1. wurtzite AlN with Sc replacing Al at the 180° domain wall on (10-10), IDB* boundary (zigzag), defect carrying charge 0, sheet density of one defect per 185 Å²: LDA on r2SCAN+rVV10 geometries (remark: not checked against measurements) defect–wall interaction energy, with attraction counted as positive 0.101 eV, energy difference between the two domains (absolute value) 0.000 eV
2. amorphous Ta2O5 with 4.7 OH per nm², inhibitor layer of aniline (bound by aniline + OH* → C6H6N* + H2O), 1.27 nm² cell: rev-vdW-DF2//r2SCAN+rVV10 (remark: r2SCAN+rVV10 missed its lab check on layers' densities and losses; one patch of a glass that a learned potential made; the full layer is unfavourable at 200 °C and 100 Pa; the slab has a lower form) ΔE_rxn per added molecule, 3.1 → 3.9 nm⁻² 0.34 eV
3. dried a-SiO₂ substrate with strained Si exposed at the surface and free OH at 1.4 groups/nm², B2H6 adsorbed, A = 1.45 nm² per cell: transition-state theory on ωB97M-V//r2SCAN+rVV10 (remark: not checked against measurements; one patch of a glass that a learned potential made; the slab has a lower form) Arrhenius activation energy of molecular desorption at 250 °C 0.30 eV, log10 of the rate constant for non-dissociative desorption in s⁻¹ at 150 °C 10.7, log10 of the rate constant for non-dissociative desorption in s⁻¹ at 250 °C 11.4, log10 of the rate constant for non-dissociative desorption in s⁻¹ at 350 °C 11.9, log10 of the rate constant for non-dissociative desorption in s⁻¹ at 450 °C 12.2
4. clean Si(001)-(2×1) with rebonded SB steps, reaction SiHCl3(g) → SiCl3* + H* (dissociative adsorption) at two neighbouring rebonded atoms at a step's foot (bare Si and bare Si), A = 4.73 nm² per surface cell: transition-state theory on rev-vdW-DF2//r2SCAN+rVV10 (remark: r2SCAN+rVV10 missed its lab check on barriers; a structure isn't fully relaxed; its electronic state is in doubt; the steps were kept buckled, though a level form with spins is lower in some methods) decadic logarithm of the rate per available site in 1/s, from the gas phase over the barrier, at 1 Torr and 400 °C 3.8, decadic logarithm of the rate per available site in 1/s, from the gas phase over the barrier, at 1 Torr and 600 °C 3.4, decadic logarithm of the rate per available site in 1/s, from the gas phase over the barrier, at 1 Torr and 800 °C 3.1, decadic logarithm of the rate per available site in 1/s, from the gas phase over the barrier, at 1 Torr and 1000 °C 3.0, log10 of the surface reaction rate constant in s⁻¹, starting from the adsorbed state, at 400 °C 11.6, log10 of the surface reaction rate constant in s⁻¹, starting from the adsorbed state, at 600 °C 11.7
5. bare Ru(0001) surface, N atom (bonded to 2 C and Hf, and to Ru of the surface; one of 3 alike) of intact adsorbed Hf(NEtMe)4, adsorbed at a surface density of 0.63 × 10¹⁴ per cm²: r2SCAN on r2SCAN+rVV10 geometries Bader charge on N in the ground state -1.22 e, Bader charge on N in the core-hole state, including the charge of the hole -1.19 e, screening electrons gained by the adsorbate with the core hole (Bader count, which overstates charge transfer) 0.63
6. the reaction Al(CH3CH(CH2)CH3)2(CH3O)* → Al(CH3CH(CH2)CH3)2* + CH3O* on Al-terminated Al3Ta(110): optB88-vdW//rev-vdW-DF2 (remark: the same calculation in rev-vdW-DF2 missed its lab check) E_TS relative to the gas-phase reactant -1.56 eV
7. Al₃Sc (space group Pm-3m), B in an interstitial position: r2SCAN (remark: not checked against measurements) ΔE_f relative to the most stable B site (Al-rich limit set by E_f = 0 for a native defect) 0.00 eV, ΔE_f relative to the most stable B site (Sc-rich limit set by E_f = 0 for a native defect) 0.00 eV, relative formation energy of B (most stable site = 0) at chemical potentials midway between the two limits 0.00 eV
8. dissociative electron capture by gaseous Mg(CF₃)Cl to give Mg(CF₃)⁻ and atomic chlorine: r2SCAN-D4//ωB97X-D3(BJ) (remark: not checked against measurements) thermochemical threshold E_th(0 K) 3.27 eV
9. adsorbed H₂O on a bare monoclinic HfO₂ (001) surface, intact molecule, surface coverage 0.95 nm^-2: ωB97M-V//r2SCAN+rVV10 (remark: the surface is metastable, as it has a lower form; at best metastable, as a reacted form is lower in r2SCAN+rVV10) E_ads (negative for stable adsorption) -1.61 eV
10. pristine Mo(110), reaction Mo(NMe2)4 → Mo(NMe2)3* + NMe2* (Mo(NMe2)4 = tetrakis(dimethylamido)molybdenum) at a full inhibitor layer of acetic acid (bound by AcOH → C2H3O* + O* + ½ H2; 3.9 per nm²), A = 1.54 nm² per cell: rev-vdW-DF2//r2SCAN+rVV10 (remark: not checked against measurements; the inhibitors move aside, over an unknown barrier; the top may be a constrained point on the way into the layer) apparent activation energy relative to the separated reactants 0.68 eV, change in transition-state energy due to the inhibitor (inhibited − uninhibited, most favorable site on each) 4.53 eV
11. a-InGaZnO₄ at a low density of 4.75 g/cm³, Ga atom (bonded to 4 O; 3.57 Å from the defect) at interstitial H (charge +1; as a hydroxyl; nearest metals Zn at 2.6 Å, In at 2.6 Å, In at 2.7 Å, Ga at 3.3 Å and Ga at 3.6 Å): LAK on r2SCAN geometries (remark: such values missed their lab check; a learned potential made the glass; includes a lasting rearrangement of the glass; the sign means little, as η is near 1) ⁷¹Ga quadrupolar coupling constant C_Q 4.3 MHz
12. α-Al₂O₃ (space group R-3c), W at the Al position, most stable configuration of each charge state: HSE06 (remark: not checked against measurements) (2+/+) thermodynamic transition level above the valence band edge 3.16 eV, pressure derivative of the (+2/+1) level position above the valence-band maximum -4 meV/GPa, pressure coefficient of the depth of the (+2/+1) charge transition level below the conduction band edge 55 meV/GPa
13. V_S near the h-BN/1L-MoS₂ interface, 1.5 Å into the monolayer MoS2 from interface 1, total charge 0, reaction: the S vacancy + H2 → 2 H on its cations: RPBE (remark: one path at one site in one model; may include a change elsewhere in the stack; not checked against measurements) activation energy of the forward reaction 0.32 eV, reverse reaction barrier 0.90 eV, reaction energy ΔE_r (E_FS − E_IS) -0.58 eV
14. the gas-phase dissociative electron attachment e⁻ + GeHBr2 → GeBr2⁻ + H: B2GP-PLYP-D3(BJ)//ωB97X-D3(BJ) (remark: not checked against measurements) thermochemical threshold E_th(0 K) -0.30 eV
15. InMe3 adsorbed on bare θ-TaN(0001), ending in Ta, intact molecule, surface coverage 1.12 nm^-2: r2SCAN+rVV10 (remark: the surface is metastable, as it has a lower form; at best metastable, as a reacted form is lower in r2SCAN+rVV10) shortest interfacial C-Ta bond, adsorbate C to substrate Ta 2.77 Å, shortest interfacial H-Ta bond, adsorbate H to substrate Ta 2.30 Å, largest-magnitude change in C-H bond length on adsorption (signed) 0.026 Å, largest-magnitude change in In-C bond length on adsorption (signed) -0.018 Å
16. regular Al–O bond near the interface between amorphous InGa₃Zn₂O₈ and amorphous Al₂O₃ on top of it, 0.1 Å into the amorphous InGa3Zn2O8 from interface 1, total charge 0, reaction: among the atoms of Al-O + H2, a step that breaks In-O and H-H and forms In-H, Zn-O and O-H: RPBE (remark: one path at one site in one model; not checked against measurements) ΔE_IS vs. neutral site + H₂(g) 1.79 eV, final-state energy relative to the isolated neutral site and gas-phase H₂ 2.71 eV
17. amorphous gallium-zinc oxide (1:5 Ga:Zn), O atom (bonded to 4 Zn at 1.95 to 2.02 Å) (the higher in coupling of 2 such), quenched, defect-free, sample ID 1: r2SCAN (remark: such values missed their lab check; a learned potential made the glass) ¹⁷O NMR quadrupolar coupling parameter C_Q 1.83 MHz, electric-field-gradient (EFG) asymmetry η 0.36
18. amorphous multicomponent oxide with In, Ga and Zn cations in a mole ratio of 5:1:6, In atom (neighbours O at 2.07, 2.09, 2.11, 2.17 and 2.17 Å; nearest metal Zn at 3.08 Å; 2.55 Å from the defect) at interstitial H (charge 0; as H on metal; nearest metals Zn at 1.7 Å, Zn at 2.0 Å, Zn at 2.5 Å, In at 2.6 Å and Zn at 3.0 Å): LAK on r2SCAN geometries (remark: a learned potential made the glass; the structure isn't a minimum in HSE06; this form is never the stable one in HSE06) s-channel spin population in the atom's projector augmented-wave sphere -0.002 electrons, atomic p spin population (PAW sphere) -0.003 electrons, d contribution to the atomic spin moment inside the PAW sphere 0.001 electrons
19. gas-phase dissociation InMeBr⁻ → InBr + CH3⁻: ωB97M-V//ωB97X-D3(BJ) (remark: not checked against measurements) E_diss at 0 K 2.75 eV
20. WSi₂ (space group I4/mmm), (1 0 2) facet, outer planes as cut: Si/Si/W/Si at depths of 0.0/0.4/0.8/1.2 Å, axes: 3.2 × 3.2 × 7.9 Å: r2SCAN+rVV10//rev-vdW-DF2 (remark: not checked against measurements) γ_surf (at mid-range chemical potentials) 2.98 J/m²
21. *C₂H₅ → *CH₃CH + *H on NbSi₂(10-12) (Si-terminated): harmonic transition-state theory on optB88-vdW//rev-vdW-DF2 (remark: the same calculation in rev-vdW-DF2 missed its lab check on barriers) log₁₀ of the forward rate constant k_f (s⁻¹) at 200 °C 4.8, log₁₀ of the forward rate constant k_f (s⁻¹) at 300 °C 6.2, log₁₀ of the forward rate constant k_f (s⁻¹) at 400 °C 7.2, log₁₀(k_−1/s⁻¹), reverse step, per site with θ = 1 for each reacting adsorbate, T = 300 °C 6.8
22. interstitial H atom at the (211) twin interface of MoSi₂ (C11b), minimum-energy interstitial configuration, one solute per 0.85 nm²: r2SCAN (remark: not checked against measurements) segregation energy, E_seg, with the solute at an interstitial site in bulk MoSi₂ as reference (negative for attraction) -0.71 eV
23. gas-phase reaction Sn(OSiMe3)4 → Sn(OSiMe3)3 + OSiMe3: PBE0-D3(BJ) d(Sn-O) to the leaving ligand in the reactant 1.932 Å, total Wiberg-Mayer bond order to the leaving ligand 0.72, relaxed force constant of the bond that breaks 353 N/m, Bader charge of the leaving ligand in the reactant -0.64 e, electronic bond dissociation energy without fragment relaxation 414 kJ mol⁻¹
24. wz-GaN with Si and compensating vacancies on 6.25% and 2.08% of the cation lattice sites, respectively, zero external stress, random alloy modelled by one Ga₄₄Si₃N₄₈ SQS: r2SCAN (remark: not checked against measurements) open-circuit LA velocity along c, v_L^D 8.20 km s⁻¹
25. borophosphosilicate glass (BPSG) with 3 B and 2 P atoms per 14 Si atoms (Si₂₈B₆P₄O₇₅ cell), reaction P=O + HF → P(F)-OH of one molecule with one P=O bond, for one 1.45 Å bond taken as typical, with the attacked P fourfold coordinated by O at 1.45, 1.54, 1.57 and 1.60 Å and the doubly bonded O 1-fold coordinated by P: r2SCAN+rVV10 (remark: the glass is a bond-switching model) ΔZPE of the pre-reaction complex (vs. free molecule + bare glass) 0.08 eV, ZPE(products) − ZPE(free reactant molecule) − ZPE(empty glass) 0.13 eV
26. gas-phase dissociation CH2(SiMe3)2 → (CH3)3SiCHSi(CH3)3 + H, parent molecule: bis(trimethylsilyl)methane: CCSD(T)//ωB97X-D3(BJ) (remark: not checked against measurements) BDE(0 K) 4.18 eV
27. aqueous cleavage of the Ge-F bond of [GeF5-F]²⁻ by water (helped by HF), extra explicit H2O: 3, etchant: 1 mol/L, mechanism: dissociative: PBE0-D3(BJ)/SMD//B3LYP-D4 (remark: this method missed its lab check; no saddle was found, so a constrained structure stands in for it; continuum solvation is poor at so high a charge) ΔG of TS2 vs. separated reactants (Ge–O formation, 25 °C) 76.7 kJ mol⁻¹
28. monoclinic Ga₂O₃, vacancy–H defect pair (V_O–Hᵢ), O site, CN = 3 (Ga), d_avg = 1.91 Å, M = 1 μB (q = +2), 0 μB (q = +1), metastable at q = +2: HISS (remark: one charge is never the lowest (negative U); the pair isn't bound at some charges; from an extrapolated curve; such barriers missed their lab check, and real ones can be far lower) Marcus electron-capture barrier, q = +2 2.11 eV
29. w-Al₀.₇₅Sc₀.₂₅N:Ga with Ga at 8.33% of cation sites, film orientation (0001), +3% biaxial strain, Al₃₂Sc₁₂Ga₄N₄₈ simulation cell, one quasi-random structure: r2SCAN+rVV10 effective coordination number around N 3.8, average bond length of N 1.959 Å
30. bare NiSi(010), in the setting Pnma, whose b is the shortest axis, Cl atom (bonded to Si; one of 5 alike) of intact adsorbed Si2Cl6, coverage 0.89 per nm²: r2SCAN ΔSCF on r2SCAN+rVV10 geometries (remark: not checked against measurements; the thin slab distorts; the surface is metastable, as it has a lower form; at best metastable, as a reacted form is lower; a charge-transfer final state, so the main line may lie higher) Cl 2p3/2 binding energy plus the adsorbate-free surface's work function minus the 2p3/2 binding energy of Cl bonded to Si in gaseous Si₂Cl₆ -0.97 eV, final-state contribution to the Cl 2p3/2 core-level shift relative to Cl bonded to Si in gas-phase Si₂Cl₆, with the work function of the adsorbate-free surface added -1.53 eV
31. w-GaN:Er with Er at 16.7% of cation sites, zero stress, one Ga₄₀Er₈N₄₈ SQS supercell, best unconstrained minimum-energy path found for switching 48 f.u.: r2SCAN+rVV10 (remark: not checked against measurements) energy barrier to polarisation reversal, ΔE_b 95.3 meV per formula unit
32. amorphous indium-zinc oxide (1:5 In:Zn), Zn atom (neighbours O at 1.98, 1.99, 1.99 and 2.04 Å; nearest metal Zn at 2.71 Å; 2.05 Å from the defect) at an O vacancy (charge +2; the missing O was bonded to 4 Zn; nearest metals Zn at 1.7 Å, Zn at 2.1 Å, Zn at 2.9 Å, Zn at 2.9 Å and Zn at 3.0 Å): r2SCAN (remark: such values missed their lab check; a learned potential made the glass) ⁶⁷Zn quadrupolar coupling constant C_Q -11.9 MHz, electric-field-gradient (EFG) asymmetry η 0.66